Simulation summary

formula; symmetry; case; theory; remark; result
L21 Cu₂HfAl; -; -; r²SCAN; not checked against measurements; "spin-summed Fermi surface area 25.9 Å⁻²; ⟨v_F⟩ 8.20 ×10⁵ m/s; g(E_F), electronic density of states per atom at the Fermi level 0.286 states/(eV atom)"
non-crystalline SiO₂ with 4.1 surface OH groups per square nanometer; -; "reaction O-H* + HfCpCl3 → O-HfCl3* + CpH (HfCpCl3 = trichloro(cyclopentadienyl)hafnium) at a full inhibitor layer of bis(dimethylamino)dimethylsilane (bound by SiMe2(NMe2)2 + H* → SiC4H12N* + C2H7N; 2.1 per nm²), less one molecule per cell,, A = 1.45 nm², P = 10 Pa"; transition-state theory on rev-vdW-DF2//r2SCAN+rVV10; "not checked against measurements; one patch of a glass that a learned potential made; the reference layer relaxed to a lower form; the slab has a lower form; with estimated vibrations"; base-10 logarithm of the unimolecular rate constant from the adsorbed state in s⁻¹ at 250 °C -3.3
PF₂* dissociation to PF* + F* at the (110) surface of molybdenum; -; -; harmonic transition-state theory on RPBE//rev-vdW-DF2; -; "log10(k_f/s⁻¹) at 200 °C 11.5; log10(k_f/s⁻¹) at 300 °C 11.7; log10(k_f/s⁻¹) at 400 °C 11.8; log10 of the reverse rate constant in s⁻¹ at 300 °C, per site at unit coverages 1.7"
amorphous In-Ga-Zn oxide (In:Ga:Zn = 2:1:2); -; "In atom (neighbours O at 2.10, 2.19, 2.22, 2.27 and 2.28 Å; H at 1.89 Å; nearest metal In at 3.24 Å; 1.89 Å from the defect) at an O vacancy holding two H (charge 0; as two H on metals; the missing O was bonded to 2 In and 2 Zn; nearest metals In at 2.2 Å, In at 2.2 Å, Zn at 2.6 Å, Zn at 3.1 Å and In at 3.7 Å)"; LAK on r2SCAN geometries; "such values missed their lab check, which had only other elements; a learned potential made the glass; the sign means little, as η is near 1"; "QCC C_Q for In-115 -113 MHz; electric-field-gradient (EFG) asymmetry η 0.96"
bare amorphous Al2O3; -; ligand transfer O* + NbF5 → O-NbF4* + F*, which hands F to a top Al atom (originally bonded to 3 O), 1.11 nm² cell; RPBE//r2SCAN+rVV10; "not checked against measurements; a ligand has nearly transferred in the adsorbed state; one patch of a glass that a learned potential made; other bonds change too"; pre-reaction adsorption energy, negative for a bound state -1.72 eV
NH3 adsorbed on Ru(0001) precovered with 1.3 dmpd per nm²; -; 1.59 nm² cell, dmpd: 2,4-dimethylpentadienyl; rev-vdW-DF2; -; "shortest adsorbate-to-substrate N–Ru bond distance 2.21 Å; largest N-H bond length inside the adsorbate 1.03 Å"
Pca2₁ Hf₀.₂₅Zr₀.₇₅O₂ with 6.25% Ge on the cation sites; -; zero external stress, random alloy modelled by one Zr₂₃Hf₇Ge₂O₆₄ SQS; r2SCAN+rVV10; not checked against measurements; one third of the trace of the optical dielectric tensor 4.93
H2O adsorbed on a free monolayer of MoSe2; -; coverage 0.66 per nm², intact; r2SCAN+rVV10; -; "shortest nonbonded distance from H of the adsorbed species to Se of the substrate surface 2.89 Å; largest change in O-H bond length on adsorption 0.002 Å"
gaseous WF3Cl⁻; -; doublet, anion of: chlorotrifluorotungsten; ωB97X-D3(BJ); -; "Hirshfeld charge on W 0.18 e; least positive Hirshfeld charge at a single F center -0.32 e; maximum Hirshfeld partial charge among the F atoms -0.25 e; Hirshfeld charge on Cl -0.37 e; unpaired spin population on tungsten from Hirshfeld analysis 0.85; lowest Hirshfeld spin population (N_α − N_β) on one F atom 0.00"
free-standing single layer of 1T-SnSe₂ with one adsorbed hydrogen atom; -; -; HSE; "depends on the cell's size; such values missed their lab check"; "acceptor ionization energy (0/-1) 1.59 eV; trap depth E_c − E_t (0/-1) -0.07 eV; vacuum-referenced (0/-1) charge transition level -4.99 eV"
MoCl₅ on 4H-SiC(0001) terminated by one OH group per surface Si atom; -; molecularly adsorbed at 1.02 per nm²; r2SCAN+rVV10; "the gap nearly closes, so it's sensitive to the cell and method; an idealized termination"; "net atoms-in-molecules (Bader) charge on the adsorbate 0.01 e; vacuum energy level shift on adsorption -0.51 eV; magnitude of the net Hirshfeld spin moment on the adsorbate 1.00 μ_B"
tetragonal (P42/nmc) HfO2 with Al on 6.25% of the cation sites, compensating vacancies on 1.56% of the O sites and uncompensated vacancies on 3.12% of the O sites; -; stress-free, one quasi-random Hf30Al2O61 cell; HSE; "not checked against measurements; the tetragonal cell is distorted, and is tetragonal only on average"; one third of the trace of the optical dielectric tensor 4.59
wurtzite GaN; P63mc; Au on Ga's site, net spin 1 μB at charge -1 and 0 μB at charge -2; HSE; such barriers missed their lab check, and real ones can be far lower; "classical e⁻ capture barrier (CCD curve crossing, q_initial = -1) 0.13 eV; non-radiative electron-capture barrier by Marcus theory, starting from charge state -1 0.13 eV; Marcus barrier for valence-band hole capture by the -2 charge state 1.47 eV"
the gas-phase dissociative electron attachment e⁻ + BMe2(NSi2H6) → BMe(NSi2H6)⁻ (rearranged) + CH3; -; -; r2SCAN-D4//ωB97X-D3(BJ); not checked against measurements; thermochemical threshold E_th(0 K) 1.95 eV
bare W(100); -; one impact of a neutral 25 eV He atom, incident along the normal, on a line that passes 1.87 Å from W at the top and 0.60 Å from W 1.5 Å below the top, slab at 0 K, depths below the host's highest atom, negative above it; r2SCAN molecular dynamics; one trajectory, not a mean; "kinetic energy of the target slab 12 fs into the simulation 0.27 eV; kinetic energy of the target slab 12.9 fs into the simulation 0.61 eV; kinetic energy of the target slab 17.5 fs into the simulation 1.11 eV; kinetic energy of the target slab 22.7 fs into the simulation 1.81 eV; kinetic energy of the target slab 26.8 fs into the simulation 1.73 eV; kinetic energy of the target slab 30.7 fs into the simulation 1.56 eV"
amorphous In-Ga-Zn oxide (In:Ga:Zn = 1:3:6); -; "O atom (bonded to 1 In, 1 Ga and 2 Zn; 2.71 Å from the defect) at an O vacancy (charge +2; the missing O was bonded to 1 In and 2 Zn; nearest metals In at 2.1 Å, Zn at 2.3 Å, Zn at 3.0 Å, Ga at 3.3 Å and Zn at 3.4 Å)"; r²SCAN; "not checked against measurements; a learned potential made the glass; without the cell's charged background, about 0.2 eV higher per unit of positive charge; with the core hole its sign may differ"; "initial-state chemical shift of the O 1s binding energy from its mean in the defect-free film 0.90 eV; initial-state ΔBE(O 1s) vs. the same atom without the defect 0.73 eV"